First-principles data

MS2 predicts that MgCdZn2Te4 (space group P3m1) (1/1 SL) has a calculated electronic band gap of 1.24 eV.
optB88-vdW predicts that a 2D slab of SnBiSbTe4 (bilayer, 180° twist, Te on top of Bi) (remark: doubtful) has an IP of 5.25 eV.
GGA-PBEsol gives CaLaPbSn5 (space group Pmm2) (1/1 SL) a density of 7.649 g/cm3, a mean NN distance of 3.315 Å, a unit-cell edge length a of 4.720 Å, a b-axis lattice constant of 4.730 Å, a c-axis lattice parameter of 9.525 Å and a Ca–neighbour distance averaged over the 12 closest atoms of 3.329 Å.
GGA-PBEsol gives InGa2N2Sb (space group Imm2) a formation enthalpy of -0.14 eV per atom.